Computed values

Crystal; Space group; Theory; Result
Na4Pu3VS8; No. 166; r²SCAN; "magnetisation 0.55 T; spin polarisation at Fermi level 100 %"
stage-1 rubidium graphite; -; r²SCAN; volume 13.3 Å³/atom
ordered TiMnIrGa0.5Al0.5; No. 21; r²SCAN; "electrons per atom (filled shells, Ti 3d) 2.9; band centre from the valence band top (filled shells, Ti 3d) -2.43 eV; electrons per atom (filled shells, Mn 3d) 5.6; band centre from the valence band top (filled shells, Mn 3d) -3.05 eV; electrons per atom (filled shells, Ir 5d) 8.0; band centre from the valence band top (filled shells, Ir 5d) -3.52 eV"
Na3AmBi2; No. 164; r2SCAN+rVV10; net magnetic moment 0.00 μB/atom
SrRu2O6; No. 193; r²SCAN; "shear modulus 39.7 GPa; Young's modulus 106 GPa; Poisson ratio 0.33; density 5.16 g/cm³; hydrostatic bulk modulus 96.2 GPa; universal anisotropy index 0.55"
CaIn2N2; No. 166; r²SCAN; "sunlight absorbed by an opaque piece 65 %; daylight through a 10 nm film 44 %; width of hyperbolic range 0.00 eV; mean interband ε2 from 800 to 2500 nm 6.0"
AgZnGaS3; No. 8; r²SCAN; "field gradient Vzz (Ga) -4.78 ×10²¹ V/m²; field gradient's asymmetry (Ga) 0.25; quadrupole coupling size (Ga) 19.8 MHz; highest NQR line (Ga) 9.99 MHz"
Sr3Ru2Sn7; Cmmm; r²SCAN; bulk modulus 61 GPa
La2AuGa; No. 123; r²SCAN; "nearest neighbours (La–Au) 3.27 Å; nearest neighbours (La–Ga) 3.27 Å"
Ni2Rh6Ga; No. 15; r²SCAN; site moments (Ni) 0.92 μB
CaAu5Ge2; No. 71; r²SCAN; "mean Bader charge (Ca) 1.51 e; mean Bader charge (Au) -0.44 e; mean Bader charge (Ge) 0.36 e"
AuInS2; No. 62; r2SCAN+rVV10; volume 24.2 Å³/atom
Cs2CrIF6; No. 139; r2SCAN+U; magnetisation 0.17 T
V3Zn2C; No. 213; r²SCAN; "permittivity at 633 nm (ε1) -0.08; permittivity at 633 nm (ε2) 22"
Cs2MoO2S2; No. 14; r2SCAN+rVV10; "mean Bader basin volume (Cs) 36.3 Å³; mean Bader basin volume (Mo) 13.1 Å³; mean Bader basin volume (O) 19.5 Å³; mean Bader basin volume (S) 36.1 Å³"
TaMnIr2; No. 123; r²SCAN; "log moment slope with log volume 1.34; hydrostatic bulk modulus 236 GPa"